Calculated properties

gas-phase dissociation SnEt3 → SnEt2 + C2H5
functional: B2GP-PLYP-D3(BJ)//ωB97X-D3(BJ)
remark: not checked against measurements
bond dissociation energy at 0 K: 1.47 eV

O atom loss from gaseous WOI2 to form WI2
functional: CCSD(T)//ωB97X-D3(BJ)
remark: not checked against measurements; some of this molecule's thresholds have a large triples correction
bond dissociation energy at 0 K: 7.68 eV

gas-phase dissociation Mo(iPrCp)2H2 → Mo(iPrCp)2H + H
functional: B2GP-PLYP-D3(BJ)//ωB97X-D3(BJ)
remark: not checked against measurements
bond dissociation energy at 0 K: 2.90 eV

Ti + O dissociation channel of the isolated TiO molecule
functional: PBE0-D3(BJ)//ωB97X-D3(BJ)
remark: not checked against measurements; a ground state's spin is unsure
bond dissociation energy at 0 K: 6.92 eV